Formula, System, Functional, Remark, Result
the transition state for diffusion of F into the Si-terminated tetragonal MoSi2(112) surface, "1.2 F atoms/nm², between its most stable site up to 2.15 Å deep and that 2.15 to 4.3 Å deep", rev-vdW-DF2, -, F height above the topmost atoms of the clean surface -4.27 angstrom; shortest F–Si distance 1.64 angstrom; atoms-in-molecules (AIM) charge of fluorine -1.00 e
ScSi(010) slab with one F atom substituted at the Si site 2.1 Å below its Sc-terminated surface, "axes c < a < b, F relaxes off the site", rev-vdW-DF2, -, F height above the topmost atoms of the clean surface -2.89 angstrom; F off-centering distance 0.96 angstrom; shortest F–Sc distance 2.06 angstrom; atoms-in-molecules (AIM) charge of fluorine -0.87 e; largest atomic displacement in the host lattice 0.15 angstrom
substitutional F at a site 4.4 Å below the Mo(110) surface, F displaced from the lattice site after relaxation, rev-vdW-DF2, -, F height above the topmost atoms of the clean surface -4.41 angstrom; F off-centering distance 1.07 angstrom; shortest F–Mo distance 2.20 angstrom; atoms-in-molecules (AIM) charge of fluorine -0.78 e; largest atomic displacement in the host lattice 0.12 angstrom
F in place of one Co atom in the top plane of the ferromagnetic Co(0001) surface, F displaced from the lattice site after relaxation, rev-vdW-DF2, -, F height above the topmost atoms of the clean surface 1.39 angstrom; F off-centering distance 2.07 angstrom; shortest F–Co distance 1.95 angstrom; atoms-in-molecules (AIM) charge of fluorine -0.66 e; change in the slab's magnetic moment -0.9 μB; largest atomic displacement in the host lattice 0.07 angstrom
F in place of one Ru atom 1.3 Å below the Al-terminated RuAl(100) surface, F relaxes off the site, rev-vdW-DF2, "metastable, as the impurity lies over 1 eV lower away from the site", F height above the topmost atoms of the clean surface -2.08 angstrom; F off-centering distance 1.01 angstrom; shortest F–Al distance 2.00 angstrom; shortest F–Ru distance 2.37 angstrom; atoms-in-molecules (AIM) charge of fluorine -0.95 e; largest atomic displacement in the host lattice 0.14 angstrom
F penetration TS at Mo3Si(110) (Si-terminated), "between the most stable absorbed states of F at depths ≤ 2.15 Å and 2.15–4.3 Å, at 1.5 atoms/nm²", rev-vdW-DF2, -, F height above the topmost atoms of the clean surface -3.63 angstrom; shortest F–Si distance 1.75 angstrom; shortest F–Mo distance 2.08 angstrom; atoms-in-molecules (AIM) charge of fluorine -0.95 e
substitutional F at a site 3.9 Å below the Pd(100) surface, -, rev-vdW-DF2, -, F height above the topmost atoms of the clean surface -3.99 angstrom; F off-centering distance 0.11 angstrom; shortest F–Pd distance 2.67 angstrom; atoms-in-molecules (AIM) charge of fluorine -0.66 e; largest atomic displacement in the host lattice 0.06 angstrom
F in place of one Ni atom 0.7 Å below the Ni-terminated δ-Ni2Si(100) surface, "axes b < a < c, F relaxes off the site", rev-vdW-DF2, -, F height above the topmost atoms of the clean surface 0.87 angstrom; F off-centering distance 2.10 angstrom; shortest F–Si distance 1.64 angstrom; atoms-in-molecules (AIM) charge of fluorine -0.86 e; largest atomic displacement in the host lattice 0.22 angstrom
F in place of one Si atom 4.4 Å below the Co/Si-terminated CoSi(100) surface, -, rev-vdW-DF2, -, F height above the topmost atoms of the clean surface -4.43 angstrom; F off-centering distance 0.32 angstrom; shortest F–Co distance 2.09 angstrom; atoms-in-molecules (AIM) charge of fluorine -0.71 e; largest atomic displacement in the host lattice 0.08 angstrom
stepped Rh(211) with one top-plane Rh atom replaced by F, F displaced from the lattice site after relaxation, rev-vdW-DF2, -, F height above the topmost atoms of the clean surface 0.89 angstrom; F off-centering distance 2.14 angstrom; shortest F–Rh distance 2.11 angstrom; atoms-in-molecules (AIM) charge of fluorine -0.61 e; largest atomic displacement in the host lattice 0.11 angstrom
substitutional F at a site 2.5 Å below the Cu(110) surface, -, rev-vdW-DF2, -, F height above the topmost atoms of the clean surface -2.82 angstrom; F off-centering distance 0.35 angstrom; shortest F–Cu distance 2.24 angstrom; atoms-in-molecules (AIM) charge of fluorine -0.73 e; largest atomic displacement in the host lattice 0.07 angstrom
F penetration TS at CoSi2(111) (Si-terminated), "F coverage 4.0 nm⁻² (2 per cell), least strongly bound atom between its lowest-energy surface and subsurface (depth ≤ 2.58 Å) sites, others stay on the surface", rev-vdW-DF2, -, F height above the topmost atoms of the clean surface -2.07 angstrom; shortest F–Si distance 2.06 angstrom; shortest F–Co distance 2.08 angstrom; distance from F to its nearest F neighbor in the adlayer 4.05 angstrom; atoms-in-molecules (AIM) charge of fluorine -0.84 e
F in place of one Si atom in the top plane of the Si-terminated C49-TiSi2(021) surface, "axes a < c < b, F relaxes off the site", rev-vdW-DF2, the real surface would probably be partly covered by its own adatoms, F height above the topmost atoms of the clean surface 0.33 angstrom; F off-centering distance 1.61 angstrom; shortest F–Ti distance 2.06 angstrom; atoms-in-molecules (AIM) charge of fluorine -0.74 e; largest atomic displacement in the host lattice 0.19 angstrom
N-terminated (10-11) surface of epsilon-phase TaN containing one F-on-Ta point defect at a depth of 0.9 Å, F displaced from the lattice site after relaxation, rev-vdW-DF2, "metastable, as the impurity lies over 1 eV lower away from the site", F height above the topmost atoms of the clean surface 0.23 angstrom; F off-centering distance 2.24 angstrom; shortest F–Ta distance 2.14 angstrom; shortest F–N distance 2.42 angstrom; atoms-in-molecules (AIM) charge of fluorine -0.72 e; largest atomic displacement in the host lattice 1.18 angstrom
F in place of one Pt atom 2.3 Å below the Pt(111) surface, -, rev-vdW-DF2, -, F height above the topmost atoms of the clean surface -2.45 angstrom; F off-centering distance 0.15 angstrom; shortest F–Pt distance 2.66 angstrom; atoms-in-molecules (AIM) charge of fluorine -0.64 e; largest atomic displacement in the host lattice 0.11 angstrom
substitutional F on one Al site 2.3 Å below the Al-terminated θ-CuAl2(001) surface, F displaced from the lattice site after relaxation, rev-vdW-DF2, -, F height above the topmost atoms of the clean surface -1.76 angstrom; F off-centering distance 1.25 angstrom; shortest F–Al distance 1.82 angstrom; atoms-in-molecules (AIM) charge of fluorine -1.00 e; largest atomic displacement in the host lattice 0.51 angstrom
F in place of one Ir atom 4.4 Å below the Ir(111) surface, -, rev-vdW-DF2, -, F height above the topmost atoms of the clean surface -4.91 angstrom; F off-centering distance 0.51 angstrom; shortest F–Ir distance 2.39 angstrom; atoms-in-molecules (AIM) charge of fluorine -0.64 e; largest atomic displacement in the host lattice 0.06 angstrom